- InGaZnO4 in the amorphous phase, O atom (bonded to 2 In and 1 Ga; 2.67 Å from the defect) at an O vacancy (charge +2; the missing O was bonded to 1 In and 3 Zn; nearest metals Zn at 2.2 Å, In at 2.2 Å, Zn at 2.4 Å, Zn at 2.5 Å and Zn at 3.3 Å): HSE06 on r2SCAN geometries (remark: such values missed their lab check; a learned potential made the glass) ¹⁷O quadrupolar coupling constant C_Q 5.94 MHz